DFT results

1. Mn/NiSi(010) (single adatom, clean surface, Pnma setting with b shortest): rev-vdW-DF2 (remark: the same calculation in r2SCAN+rVV10 missed its lab check on barriers; probably depends on the cell's size; the thin slab distorts; the surface is metastable, as it has a lower form) Ea for hopping along the second-fastest diffusion direction 1.406 eV